Calculated properties

* reaction Al(CH3CH(CH2)CH3)2(iPr-amd)* → Al(CH3CH(CH2)CH3)2* + iPr-amd* on Al-terminated NiAl(100), iPr-amd: N,N'-diisopropylacetamidinate: harmonic transition-state theory on RPBE//rev-vdW-DF2 log10 of the reverse rate constant in s⁻¹ at 300 °C, per site at unit coverages -7.0, log₁₀ of the surface reaction probability per collision from the gas phase at 300 °C -19.0
* surface reaction SiHCl3* → SiHCl2* + Cl* over PtSi(011), Si-terminated, axes b < a < c, with a preadsorbed Si density of 15.8 per nm², 1.58 nm² of surface per periodic cell: harmonic transition-state theory on RPBE//rev-vdW-DF2 (remark: the surface itself rearranges; the layer rearranges into a lower form than its reference; the layer rearranges into a higher form than its reference, and a lower one may exist; the search may have missed a lower arrangement of the layer; the saddle is mainly another motion than the bond's breaking) log10 of the reverse rate constant in s⁻¹ at 300 °C, per site at unit coverages -3.8